When neutral Te_Sb in GeSb2Te4 (R-3m) (28-atom cell, from the pure elements) is calculated with PET-OMat-S (machine-learned potential), the defect formation energy is -0.1 eV.
When neutral V_Ru (site 1 of 4) in Ru4PdNi3Si4 (Pm) (24-atom cell, from the pure elements) is calculated with r2SCAN meta-GGA, the defect formation energy is 1.2 eV.
We ran DFT (PBEsol) on neutral Ge_Pd in Pt3PdGe2Si2 (Pm) (32-atom cell, from the pure elements) and found that its defect formation energy is 2.8 eV.
We ran r2SCAN+rVV10 on a neutral S vacancy (site 2 of 4) in Mo3WS8 (Imm2) (24-atom cell, from the pure elements) (remark: doubtful: it includes the strain energy of another functional's geometry) and found that its defect formation energy is 3.4 eV.
When a neutral Ge-on-Si antisite (next to 1 Ge and 3 Si) in GeSi3 (P3m1) (under -1.5% of biaxial strain in the (0001) plane, 36-atom cell, Si-rich) is calculated with PET-MAD-S 1.6 (machine-learned potential), the defect formation energy is -0.1 eV.
When a neutral In vacancy (site 4 of 4) in In4Ga2P3As3 (P1) (24-atom cell, from the pure elements) is calculated with DFT (PBE) (remark: doubtful), the defect formation energy is 3.3 eV.
When neutral V_Rb (next to 4 F and 2 H) in Rb3KH2F2 (I4/mmm) (32-atom cell, from the pure elements) is calculated with DFT (PBEsol), the defect formation energy is 3.2 eV.
We ran SevenNet-0 (machine-learned potential) on a neutral Li interstitial in InGaN2 (P3m1) (under +1% of biaxial strain in the (0001) plane (on the ordered crystal's own axes), 36-atom cell, from the pure elements) and found that its defect formation energy is 0.1 eV.
We ran DFT (PBE) on neutral V_Cd (next to 1 S and 3 Te) in Cd3S2Te (P3m1) (under -3% of biaxial strain in the (0001) plane (on the ordered crystal's own axes), 24-atom cell, from the pure elements) (remark: doubtful: it includes the strain energy of another functional's geometry) and found that its defect formation energy is 0.2 eV.
When a neutral Sn interstitial in CdSnF6 (R-3) (32-atom cell, from the pure elements) is calculated with PET-OMAD-S (machine-learned potential), the defect formation energy is 0.7 eV.
We ran DFT (PBE) on neutral Ge_Sn in SnGeO4 (Cmmm) (24-atom cell, from the pure elements) (remark: doubtful: it includes the strain energy of another functional's geometry) and found that its defect formation energy is 0.0 eV.
We ran DFT-LDA on neutral Te_Ti in TiSTe (P3m1) (27-atom cell, from the pure elements) (remark: doubtful: it includes the strain energy of another functional's geometry) and found that its defect formation energy is 4.5 eV.
When neutral Nb_i in NbS2Cl2 (C2/m) (30-atom cell, from the pure elements) is calculated with PBE+D3(BJ), the defect formation energy is 0.3 eV.
We ran r2SCAN meta-GGA on neutral V_W in WMoSi4 (Cmme) (36-atom cell, from the pure elements) (remark: doubtful: it includes the strain energy of another functional's geometry) and found that its defect formation energy is 3.5 eV.
When neutral V_Se (site 1 of 2) in Hf2SSe2Te (P3m1) (24-atom cell, from the pure elements) is calculated with RPBE (remark: doubtful: it includes the strain energy of another functional's geometry), the defect formation energy is 3.6 eV.
When neutral Se_Sn in stannite Cu2HgSnSe4 (32-atom cell, from the pure elements) is calculated with r2SCAN meta-GGA, the defect formation energy is 2.4 eV.
We ran rev-vdW-DF2 on neutral Se_Te (site 2 of 3) in W3MoSe5Te3 (P3m1) (36-atom cell, from the pure elements) and found that its defect formation energy is -0.9 eV.
We ran r2SCAN meta-GGA on neutral V_B (next to 5 B and 1 C) in rhombohedral B4C (60-atom cell, C-rich) and found that its defect formation energy is 4.5 eV.
When neutral Ga_Nb in A15 Nb3Ga (Pm-3n) (32-atom cell, Nb-rich) is calculated with DFT (PBE), the defect formation energy is 0.4 eV.
We ran r2SCAN+rVV10 on a neutral Fe-on-Co antisite in Fe3CoB2 (Fmm2) (under +1.6% of biaxial strain in the (010) plane ({110} on the underlying tetragonal axes), 24-atom cell, from the pure elements) (remark: doubtful: it includes the strain energy of another functional's geometry) and found that its defect formation energy is 0.1 eV.
When a neutral O vacancy (site 1 of 5) in Y2HfSiO7 (Cm) (33-atom cell, from the pure elements) is calculated with MACE-MPA-0 (machine-learned potential), the defect formation energy is 6.5 eV.
When neutral V_S in α-NaFeO2-type KBiS2 (28-atom cell, from the pure elements) is calculated with r2SCAN+rVV10 (remark: doubtful: it includes the strain energy of another functional's geometry), the defect formation energy is 2.6 eV.
We ran MACE-MPA-0 (machine-learned potential) on neutral v_N (site 2 of 2) in β-V2N (27-atom cell, N-rich) and found that its defect formation energy is 3.1 eV.
When neutral Hf_i in monoclinic HfO2 (24-atom cell, Hf-rich) is calculated with r2SCAN meta-GGA (remark: doubtful: it includes the strain energy of another functional's geometry), the defect formation energy is 5.6 eV.
When neutral C_Ge in Si2CGe (R3m) (28-atom cell, from the pure elements) is calculated with DFT (PBEsol), the defect formation energy is -0.5 eV.
When neutral S_W (next to 5 S and 1 Se) in a sheet of W2MoS5Se (27-atom cell, from the pure elements) is calculated with r2SCAN+D3(BJ), the defect formation energy is 5.9 eV.
We ran optB86b-vdW on neutral V_Te (6-fold site) in Sb4Se3Te3 (P-1) (30-atom cell, from the pure elements) (remark: doubtful: it includes the strain energy of another functional's geometry) and found that its defect formation energy is 1.6 eV.
When neutral V_Sc (site 1 of 2) in Sc3In2N5 (R-3m) (30-atom cell, from the pure elements) is calculated with DFT-LDA (remark: doubtful: it includes the strain energy of another functional's geometry), the defect formation energy is 9.6 eV.
We ran LAK on a neutral N vacancy (site 1 of 6) in In5AlN6 (P3m1) (36-atom cell, from the pure elements) (remark: doubtful: it includes the strain energy of another functional's geometry) and found that its defect formation energy is 2.1 eV.
When neutral V_S in Ti2SO (Imm2) (32-atom cell, from the pure elements) is calculated with DFT (PBEsol), the defect formation energy is 3.9 eV.
We ran DFT (PBEsol) on neutral V_Si in low cristobalite (SiO2) (24-atom cell, Si-rich) (remark: doubtful: it includes the strain energy of another functional's geometry) and found that its defect formation energy is 16.1 eV.
When neutral V_Ge in HfGeO4 (Cmmm) (24-atom cell, from the pure elements) is calculated with vdW-DF-cx (remark: doubtful: it includes the strain energy of another functional's geometry), the defect formation energy is 10.2 eV.